Computed values

* the reaction AlH3(N(CH3)3)* → AlH3* + N(CH3)3* on Al/Ni-terminated NiAl(110) precovered with 3.0 (EtCp) per nm², 1.64 nm² cell: harmonic transition-state theory on RPBE//rev-vdW-DF2 (remark: the layer rearranges into a higher form than its reference, and a lower one may exist; only an estimate, as no saddle converged; may be too fast, as any rise to the separated fragments isn't counted) log10(k1/s⁻¹), forward step, T = 200 °C 2.0, log10(k1/s⁻¹), forward step, T = 300 °C 3.7, log10(k1/s⁻¹), forward step, T = 400 °C 4.9
* antiparallel bilayer of H-WTe2 midway between AbA BaB and AbA CbC stacking, atomic planes listed from the bottom, A/B/C for anions and a/b/c for cations: r2SCAN+rVV10 (remark: not checked against measurements) total energy minus that of the AbA BaB stacking sequence 36.25 meV per unit cell, interlayer gap Δz between the interfacial atomic planes 3.746 angstrom